Calculated properties

formula; space group; system; theory; remark; result; measured
ZnPtSr(112̄0) slab; No. 194; 4.3 Å film; AM05; -; vacuum work function 1.9 eV; -
AuPd₂Zr₂(0 0 1) slab; No. 63; 9.7 Å film; DFT (PBEsol); -; density of states within about 0.2 eV of the Fermi energy 0.774 states/eV per atom; -
Mo₃TiN₄; No. 194; sulfur substitutional on nitrogen (next to 6 Mo), 1 in 16; HSE06 hybrid DFT; doubtful: it includes the strain energy of another functional's geometry; substitutional energy 1.7 eV; -
PdNbTa(1 0 0) slab; No. 129; 4.9 Å film; DFT (PBEsol); -; vacuum work function 4.0 eV; -
Ti₂HfSiO₈; No. 35; bismuth substitutional on titanium (site 2 of 2), 1 in 4; r2SCAN meta-GGA; -; "unit-cell parameter a 6.512 angstrom; b-axis lattice constant 6.562 angstrom; cell length c 6.076 angstrom; average of the 6 shortest interatomic distances from the doping site 2.185 angstrom; ΔV_atom/V_atom 5.563 %"; -
ZrCdF₆; No. 225; -; DFT (PBEsol); -; volume 19 Å³/atom; -
LaTaGe; P4/nmm; (100) surface, 8.1 Å film; HSEsol; -; density of states within about 0.2 eV of the Fermi energy 0.529 states/eV per atom; -
SnGe₇Se₃Te₅; No. 6; sulfur substitutional on tellurium (site 2 of 5), 1 in 10; SG4; doubtful: it includes the strain energy of another functional's geometry; substitutional energy -0.2 eV; -
Zn₄Mg₃S₂Se₅; No. 160; -; DFT-LDA; -; "computed largest spacing between adjacent energy levels near the Fermi level 1.487 eV; computed E_gap (HOMO-LUMO) 1.487 eV"; -
Pd₂ScMg₂; No. 164; -; HISS; -; density of states within about 0.2 eV of the Fermi energy 0.430 states/eV per atom; -
TaMg₂N₃(1 0 0) slab; No. 36; 5.1 Å film; DFT (PBEsol); -; electron affinity (EA) 2.3 eV; -
NbLaBa₂O₆; No. 148; titanium substitutional on niobium, 1 in 4; r2SCAN meta-GGA; -; substitutional energy 2.0 eV; -
MoTaS₂Te₂; No. 156; selenium substitutional on sulfur (site 2 of 4), 1 in 12; rVV10; -; "density of states within about 0.4 eV of the Fermi energy 0.547 states/eV per atom; electron spin polarization in an energy window around E_F -2.90 %; total magnetization of the cell 2.521 μ_B; largest local magnetic moment (spin contribution) 0.212 μ_B"; -
SnPb₄SSe₄(0 1 0) slab; No. 12; 4.3 Å film; optB88-vdW; -; computed smallest direct gap 1.495 eV; -
SnNi₂Zr₂(1 0 0) slab; No. 136; 7.0 Å film; DFT (PBEsol); -; computed energy band gap 0.0 eV; -
Ni₃Fe₂Mn; No. 129; -; SevenNet-0 (machine-learned potential); -; bulk elastic modulus 118 GPa; -
Co₇Rh₃(0 1 0) slab; No. 38; 12.8 Å film; GAM; -; vacuum work function 4.1 eV; -
monoclinic Bi₂Rh(0 0 1) slab; -; 6.2 Å film; HSE06 hybrid DFT; -; computed energy band gap 0.0 eV; bulk Bi2Rh (phase not stated): band gap = 0 eV (a metal, no gap)
Po₃Se; No. 229; -; DFT (PBEsol); -; "density of states within about 0.4 eV of the Fermi energy 0.624 states/eV per atom; highest Gamma-point phonon wavenumber of the calculated cell 116.7 1/cm"; -
AgAlSnSe4; Imma; Hg substituting for Al, 1 in 4; r2SCAN meta-GGA; -; substitutional energy 2.7 eV; -
MoV(1 1 0) slab; No. 221; 6.4 Å film; HISS+SOC; doubtful: it includes the strain energy of another functional's geometry; surface formation energy 3.3 J/m²; -
In₃P₂As(1 0 0) slab; No. 31; 10.5 Å film; r2SCAN meta-GGA; -; surface formation energy 0.7 J/m²; -
Zn₃CdCsAs₃; No. 25; neutral vacancy on the zinc sublattice (site 3 of 3), 32-atom cell; HSE06 hybrid DFT; -; "computed largest spacing between adjacent energy levels near the Fermi level 0.693 eV; computed E_gap (HOMO-LUMO) 0.000 eV"; -
Sr4PtAg; P4/mmm; neutral Sr vacancy, 24-atom cell; r2SCAN meta-GGA; -; "average outward displacement of the defect's nearest neighbors -0.157 angstrom; largest atomic shift in the host crystal 0.699 angstrom"; -
TlLu₂F₇(1 0 0) slab; No. 65; 13.7 Å film; HISS; -; computed smallest direct gap 7.119 eV; -
At; No. 64; two-dimensional (2D) nanosheet, 3 layers; HSE12s; -; computed energy band gap 1.3 eV; -
AlGa₃P₂Sb₂; No. 25; -; DFT (PBEsol); -; formation energy -0.2 eV atom⁻¹; -
HgCd₂SeTe₂; No. 36; -; r2SCAN meta-GGA; -; "unit-cell parameter a 13.62 angstrom; b-axis lattice constant 7.854 angstrom; cell length c 7.445 angstrom"; -
GaNiTi₄N₂(112̄0) slab; No. 187; 4.4 Å film; r2SCAN+rVV10; doubtful: it includes the strain energy of another functional's geometry; surface formation energy 2.5 J/m²; -
Al₄Cu₃Co; No. 123; mercury substitutional on aluminum (next to 6 Al and 8 Cu), 1 in 16; DFT (PBEsol); -; "density of states within about 0.4 eV of the Fermi energy 0.289 states/eV per atom; electron spin polarization in an energy window around E_F -6.83 %; total magnetization of the cell 1.786 μ_B; largest local magnetic moment (spin contribution) 0.485 μ_B"; -
Na4NiPtSe4; Cm; -; DFT-LDA; doubtful: the gap is so narrow that the bands may be inverted; hole effective mass m_h* harmonically averaged over directions 1.806 mₑ; -
CuSc₂Se(0 1 0) slab; No. 63; 10.5 Å film; DFT (PBEsol); -; computed energy band gap 0.0 eV; -